DFT results

- MgSn₃Te₄ (Pm3̄m, #221): r²SCAN net spin moment 0.0 μB/atom
- CuZn₂GaS₄ (P4̄2m, #111): DD-r²SCANH with spin-orbit coupling energy by which the lowest direct gap exceeds the band gap with the DD-r2SCANH functional 0.00 eV
- LiBaBi (Pnma): HSE06+D3 E_form -1.1 eV per atom
- elpasolite Cs₂NaScCl₆: r²SCAN+rVV10 electron density-of-states effective mass 13.96 mₑ, minimum directional electron effective mass 4.09 mₑ, largest principal value of the conduction-band effective mass tensor 4.09 mₑ, interband spacing to the next-higher band at the electron band edge 0.30 eV, hole DOS mass 8.52 mₑ, effective hole mass mh* along the direction of smallest mass 2.33 mₑ
- LiInTeI₂ (Pmmn, #59): r²SCAN+rVV10 E_form -0.8 eV per atom
- 4H-CdI₂ (P6₃mc, #186): HSE06+D3 E_form -0.7 eV per atom; vs measured: CdI2 (hexagonal): formation enthalpy -203.3 kJ/mol (298 K)
- Tc2RuC (P-3m1): r²SCAN net spin moment 0.0 μB/atom
- CaMgSi₂P₄ (I4̄, #82): r²SCAN+rVV10 ρ 2.42 g cm⁻³, formation energy with respect to competing phases 65 meV per atom, atomisation energy per atom 4.09 eV per atom
- Cs₂Nb₃Sn₅Br (P6̄m2, #187): r²SCAN cell volume per atom 36 Å^3/atom
- ZnC₂PH₆Cl (P2₁/c, #14): r²SCAN+rVV10 cell volume per atom 12 Å^3/atom
- NbO₂ (P2₁/c, #14): r²SCAN+rVV10 lowest optical phonon frequency 119 cm⁻¹, highest optical phonon frequency for q → 0 including the nonanalytic term 773 cm⁻¹
- IrPt₄Al₂Si (Pbam, #55): r²SCAN cell volume per atom 14 Å^3/atom